DFT results

* Ge atom inserted into amorphous Si3N4, charge 0, mean over cells: r2SCAN+rVV10 on r2SCAN geometries (remark: not checked against measurements; a learned potential made the glass; the guest binds to a flaw of the glass in some cells; a lower path may be missing) migration barrier over 10 Å from the lowest-energy site 4.38 eV
* Ga interstitial in carbon-doped oxide (SiCOH) with CH3:Si = 2:3, charge +1, mean over cells: PBEsol on r2SCAN geometries (remark: not checked against measurements; the glass is a bond-switching model) migration barrier over 10 Å from the lowest-energy site 0.65 eV
* Cs atom inserted into amorphous InGaZnO4, charge +1, mean over cells: DD-PBE0 on r2SCAN geometries (remark: not checked against measurements; a learned potential made the glass; a lower path may be missing) migration barrier over 10 Å from the lowest-energy site 3.82 eV
* an extra Li atom in amorphous Zr2Al2O7, charge +1, mean over cells: r2SCAN meta-GGA (remark: not checked against measurements; a learned potential made the glass) migration barrier over 10 Å from the lowest-energy site 2.00 eV
* Ru atom inserted into amorphous Zn2SiO4, charge 0, mean over cells: HSE06 on r2SCAN geometries (remark: not checked against measurements; a learned potential made the glass; charge or spin leaves the guest in some cells; an electronic state is unsure; may be too low, as a lower state was found) migration barrier over 10 Å from the lowest-energy site 2.92 eV
* Ru interstitial in hydrogenated amorphous silicon carbonitride (a-SiCN:H, 21 at.% H), charge 0, mean over cells: DD-PBE0 on r2SCAN geometries (remark: not checked against measurements; the glass is a bond-switching model; an electronic state is unsure; the guest binds to a flaw of the glass in some cells; a lower path may be missing) migration barrier over 10 Å from the lowest-energy site 5.66 eV
* Sb interstitial in carbon-doped oxide (SiCOH) with CH3:Si = 2:3, charge 0, mean over cells: HSE06 on r2SCAN geometries (remark: not checked against measurements; the glass is a bond-switching model) migration barrier over 10 Å from the lowest-energy site 2.10 eV
* Cu atom inserted into amorphous MgSiO3, charge +1, mean over cells: r2SCAN+rVV10 on r2SCAN geometries (remark: not checked against measurements; a learned potential made the glass) migration barrier over 10 Å from the lowest-energy site 1.88 eV
* an extra Cs atom in hydrogenated amorphous silicon nitride (SiN:H) with 20% H, charge +1, mean over cells: PBEsol on r2SCAN geometries (remark: not checked against measurements; the glass is a bond-switching model; the guest binds to a flaw of the glass in some cells) migration barrier over 10 Å from the lowest-energy site 4.43 eV
* Al atom inserted into amorphous TiO2, charge +3, mean over cells: HSE06 on r2SCAN geometries (remark: not checked against measurements; a learned potential made the glass) migration barrier over 10 Å from the lowest-energy site 2.37 eV
* Na atom inserted into amorphous ZrO2, charge +1, mean over cells: PBEsol on r2SCAN geometries (remark: not checked against measurements; a learned potential made the glass; a lower path may be missing) migration barrier over 10 Å from the lowest-energy site 2.88 eV
* sp²-bonded a-BN with one extra Ga atom, charge +1, mean over cells: r2SCAN+rVV10 on r2SCAN geometries (remark: not checked against measurements; the glass is a bond-switching model; may be too low, as a lower state was found) migration barrier over 10 Å from the lowest-energy site 3.09 eV